DFT results

NbCr2InB4 (Pmmm)
functional: PET-OMat-S (machine-learned potential)
shear modulus (Hill average): 87.42 GPa
Young's modulus (Hill average): 223.4 GPa
Poisson's ratio (Hill average): 0.278
longitudinal speed of sound in a polycrystal: 6.355 km/s
transverse speed of sound in a polycrystal: 3.524 km/s
elastic Debye temperature: 534.2 K

B2 WMo, +2% biaxial strain in (001), no Poisson relaxation
functional: optB88-vdW
remark: without LO-TO splitting
top optical phonon: 156 cm⁻¹

BeZn3Se4 (P-43m), uniaxial strain ε = -1.5% along [001]
functional: PET-MAD-S 1.6 (machine-learned potential)
volume: 21.1 Å³ per atom

Pt4Cu3 (I4/mmm)
functional: DFT-PBEsol
lowest optical phonon at the zone centre (negative if imaginary): 54.12 cm⁻¹

CaLa2PbO6 (R-3)
functional: DFT-HSE06
elastic constant C33: 124.8 GPa
elastic constant C44: 40.53 GPa
Poisson's ratio (Hill average): 0.268
longitudinal speed of sound in a polycrystal: 4.849 km/s
transverse speed of sound in a polycrystal: 2.730 km/s
elastic Debye temperature: 362.8 K

Sr2CaGa2P4 (P1)
functional: DFT-HSE06
calculated band gap: 1.76 eV

CaAgAs (P-6m2)
functional: DFT-PBEsol
density of states within about 0.2 eV of the Fermi level: 0.263 states/eV per atom
mean Fermi velocity: 4.180 10⁵ m/s
shear modulus (Hill average): 26.58 GPa
Young's modulus (Hill average): 69.52 GPa
energy relative to the P63mc structure: 72.26 meV/atom
Poisson's ratio (Hill average): 0.308

ReF6 (R-3), on the lattice of MnF6
functional: GAM
density of states within about 0.2 eV of the Fermi level: 0.948 states/eV per atom
spin polarisation near the Fermi level: 100 %
largest spin moment on one atom: 0.803 μB

Zn2SnAs3 (Cm), Cm-ordered
functional: MACE-MPA-0 (machine-learned potential)
shear modulus (Hill average): 18.89 GPa
Young's modulus (Hill average): 50.47 GPa
highest zone-centre vibration of the computed cell: 228.1 cm⁻¹
energy relative to the Cc order: 17.46 meV/atom
Poisson's ratio (Hill average): 0.336
longitudinal speed of sound in a polycrystal: 3.853 km/s

C7H5NO5 (P-1), biaxially strained by -0.8% in the (100) plane
functional: DD-r2SCANH
calculated band gap: 5.14 eV

CuInW2S8 (C2/c)
functional: PET-MAD-S 1.6 (machine-learned potential)
bulk modulus: 34 GPa

CsInBiH (P3m1)
functional: DFT-r2SCAN
onset of strong absorption (10 per μm): 1.627 eV
reflectance at 589 nm: 30.29 %
refractive index at 589 nm: 3.303
extinction coefficient at 589 nm: 0.661
refractive index at 193 nm: 0.804
extinction coefficient at 193 nm: 1.675

CaO (calcium oxide) (Pm-3m), external pressure of 6 GPa
functional: SCAN+rVV10
mean electron mass: 0.58 electron masses
expt.: CaO (phase not stated) at ambient pressure: electron mass = 0.68 m_e (700 to 800 K, polaron, Hall mobility)

Co6AlGaSi4 (P6/mmm)
functional: DFT-HSE06
remark: doubtful
net moment: 0.23 μB per atom

CsRbCdNiF6 (F-43m), spins alternating (111) planes
functional: DFT-HSE06
calculated band gap: 5.60 eV

Nb11V (Cmmm)
functional: DFT-HSE06
energy of formation: 0.03 eV per atom